Calculated properties

Task: estimate the HSE06 result for Ti_{Zr} in rhombohedral yttrium zirconium oxide (Y3ZrO) in R-3m (substituted fraction x = 1/7).
Answer: density of states within about 0.4 eV of the Fermi level 0.672 states/eV per atom, spin polarisation near the Fermi level -21.74 %, net spin moment of the cell 13.67 μB and largest spin moment on one atom 2.338 μB

Q: What does PBEsol give for Hg_{Al} in tetragonal gallium aluminum antimonide (GaAlSb2) in I-42d (substituted fraction x = 1/10)?
A: The substitution energy is 0.80 eV.

Task: estimate the LDA result for a (010)-oriented surface of monoclinic manganese silver aluminum sulfide (Mn2Ag2AlS6) in C2/m (5.1 Å thick film).
Answer: density of states within about 0.2 eV of the Fermi level 0.466 states/eV per atom, spin polarisation near the Fermi level 12.27 % and largest spin moment on one atom 3.436 μB

Q: What does HISS give for a (010)-oriented monoclinic SnPbSTe surface in Cm (4.3 Å thick film)?
A: The theoretical smallest direct gap is 2.092 eV.

Q: What does r2SCAN give for a (001)-oriented cubic manganese fluorotitanate surface in Fm-3m (11.9 Å thick film)?
A: The ionization energy is 6.73 eV.

Q: What does r2SCAN give for hexagonal intermetallic VIrCo in P63/mmc?
A: The density of states within about 0.4 eV of the Fermi level is 0.694 states/eV per atom.

Q: What does HISS give for a (11-20)-oriented surface of rhombohedral rubidium scandium sulfide (RbScS2) in R-3m (11.4 Å thick film)?
A: The electron affinity is 1.79 eV.

Q: What does PBEsol give for hexagonal intermetallic Y3PtAu2In3 in P-62m (remark: without LO-TO splitting)?
A: The highest zone-center phonon is 174 cm⁻¹.

Q: What does r²SCAN+D3(BJ) give for v_{Zn}^0 (site 2 of 2) in monoclinic magnesium tin zinc oxide (MgSn3Zn2O6) in Cm (24-site supercell)?
A: The mean outward shift of the defect site's first shell of neighbours is 0.313 Å and the largest shift of a host atom is 1.077 Å.

Q: What does r²SCAN+rVV10 give for a (10-10)-oriented trigonal Y3Sb2S surface in P-3m1 (14.4 Å thick film)?
A: The work function is 3.47 eV.

Q: What does r2SCAN give for v_{Si}^0 (site 1 of 3) in tetragonal lanthanum platinum silver silicide (La2Pt3AgSi4) in P-4m2 (40-site supercell)?
A: The density of states within about 0.4 eV of the Fermi level is 0.442 states/eV per atom.

Task: estimate the r2SCAN result for Ga_{Si} in B2 iron monosilicide (substituted fraction x = 1/16).
Answer: lattice constant a 2.732 Å, mean distance from the doped site to its 8 nearest neighbours 2.409 Å and change in volume per atom 0.548 %

Task: estimate the r2SCAN result for Ta_{Nb} in tetragonal sodium thallium niobium oxide (Na2TlNbO4) in I-42m (substituted fraction x = 1/4).
Answer: lattice constant a 5.880 Å, lattice constant c 7.610 Å, mean distance from the doped site to its 4 nearest neighbours 1.864 Å and change in volume per atom 0.122 %

Task: estimate the HSE06+D3 result for a free-standing 2D crystal of rhombohedral YHBrI in R3m (1-layer slab) (remark: doubtful).
Answer: electron affinity 2.49 eV

Task: estimate the PET-OMAD-S+D3(BJ) (machine-learned potential) result for a free-standing 2D crystal of monoclinic diantimony triselenide in P21/c (thickness of 2 layers) (remark: doubtful).
Answer: cleavage energy 0.85 J/m²

Q: What does PBEsol give for a (010)-oriented monoclinic InCuSTe surface in Cc (12.4 Å thick film)?
A: The electron affinity is 4.23 eV.